Compound, Case, Theory, Remark, "Energy of adsorption, negative when adsorption is favorable [eV]"
"PCl3 on Si(100)(2×1) with a single OH and a single H on each dimer, the OH groups aligned on one side of the row", "coverage 0.85 per nm², intact", r2SCAN+rVV10, "not checked against measurements; at best metastable, as a reacted form is lower in r2SCAN+rVV10", -0.45